With PBEsol, we obtain for Rh₃Pd(100) surface (I4/mmm, No. 139) (t_film = 5.7 Å) a surface energy of 2.50 J/m².

Calculations on LuYO₄(010) surface (Cm, No. 8) (t_film = 5.4 Å) with HSEsol+SOC yield an ionization potential (IP) of 4.74 eV.